Calculations on ordered Hg₀.₂Zn₀.₈S₀.₆Te₀.₄ (112̄0) in R3m (4.1-Å-thick slab) with PBEsol+D3(BJ) yield an ionization potential (IP) of 5.7 eV. Calculations on an isolated sheet of Br1 H1 S1 Zr1 with HISS (remark: doubtful) yield an ionization potential (IP) of 7.8 eV. Calculations on Ba2 I2 Mg1 S2 (100) in I4/mmm (12.4-Å-thick slab) with vdW-DF3-opt1 yield an ionization potential (IP) of 4.6 eV. With SG4, we obtain for Pb1 Se5 Sn4 (100) in C2/m (12.2-Å-thick slab) (remark: doubtful: the cells may differ in a second way, such as a distortion that only some of them made, so their differences needn't come from the stated change) an ionization potential (IP) of 4.9 eV.